| Compound | Space group | Case | Theory | Result |
|---|---|---|---|---|
| Y4Ti4Ga3Ge | I4mm, tetragonal | with the lattice vectors of Y4Ti4Si3Ge | HSE03 | DOS near E_F (about ±0.4 eV) 0.828 states/eV per atom |
| Ti3Ta6Mo2W | Immm, orthorhombic | - | LDA | DOS near E_F (about ±0.4 eV) 1.174 states/eV per atom |
| Zr2Zn | C2/m, monoclinic | with the lattice vectors of Zr2Au | r2SCAN+SOC | DOS near E_F (about ±0.4 eV) 0.839 states/eV per atom |
| ZrHfTiO | Immm, orthorhombic | - | vdW-DF2 | DOS near E_F (about ±0.4 eV) 0.626 states/eV per atom; mixing enthalpy with respect to Cmmm ZrTi2O and Cmmm ZrHf2O -3.536 meV atom⁻¹ |
| TaPd2 | C2/m | - | r2SCAN | DOS near E_F (about ±0.4 eV) 0.560 states/eV per atom |
| Zn4Hf4Bi3Sb | I4mm, tetragonal | - | BEEF-vdW | DOS near E_F (about ±0.4 eV) 0.435 states/eV per atom |
| ordered Sr0.5Ca0.5RuSi0.25Ge0.75 | I4mm, tetragonal | (001) in-plane biaxial strain of +1.6% | LDA | DOS near E_F (about ±0.4 eV) 0.424 states/eV per atom |
| Cr3Si-type Nb3Rh | - | - | r2SCAN | DOS near E_F (about ±0.4 eV) 0.821 states/eV per atom; arithmetic mean of the Voigt and Reuss shear moduli 94.44 GPa; polycrystalline Young's modulus (Hill) 247.1 GPa; second-order elastic constant C11 405.3 GPa; second-order elastic constant C12 119.5 GPa; second-order elastic constant C44 71.15 GPa |
| Ti3Nb2AlRu6 | C2/m, monoclinic | - | AM05 | DOS near E_F (about ±0.4 eV) 0.496 states/eV per atom |
| ordered GeTe1.75Se0.25 | P3m1, trigonal | - | PBEsol | DOS near E_F (about ±0.4 eV) 0.566 states/eV per atom; ω_max(Γ) of the simulation cell 173.8 cm-1 |
| InBY4Sb6 | Cm, monoclinic | - | MS-B86bl | DOS near E_F (about ±0.4 eV) 0.211 states/eV per atom |
| ordered Ba0.5Sr0.5MgSi0.75Ge0.25 | I4mm, tetragonal | - | HSE06 | DOS near E_F (about ±0.4 eV) 0.070 states/eV per atom |